{"compound": "HCOOH adsorbate on a bare m-WO₃(001) slab", "system": "coverage 0.92 per nm², intact", "method": "rev-vdW-DF2//r²SCAN+rVV10", "Ead (negative values indicate attraction to the surface) [eV]": -1.08}
{"compound": "pristine iridium (111) substrate", "system": "C atom (in C4CrO4; bonded to O and Cr; one of 3 alike) of reacted Cr(CO)6 (split into C4CrO4 (on Ir) and 2 × CO (on Ir)), coverage 0.98 per nm²", "method": "PBEsol ΔSCF on r²SCAN+rVV10 geometries", "remark": "not checked against measurements; other products may be lower", "C 1s CLS with the bare substrate's work function added, vs. gaseous Cr(CO)₆ (C site bonded to O and Cr) [eV]": -2.56}
{"compound": "the aqueous equilibrium [Zn(H2O)6]²⁺ + C5H7O2⁻ ⇌ [Zn(C5H7O2)(H2O)4]⁺ + 2 H2O", "system": "ligand, in any protonation state: acetylacetonate", "method": "PBE0-D3(BJ)/SMD//B3LYP-D4 with no outer waters", "remark": "the same calculation in ωB97M-V/SMD missed its lab check; the method's mean absolute error on like measurements is 8.8 log units", "log10 of the stability constant at 25 °C": 13.8}
{"compound": "B absorbed interstitially just under the Al-terminated (001) surface of CuAl₂ (θ phase)", "system": "1.4 B atoms/nm², most stable site up to 2.15 Å deep", "method": "rev-vdW-DF2", "largest host-lattice atomic displacement u_max [Å]": 1.04, "strain energy in the host matrix [eV]": 0.72}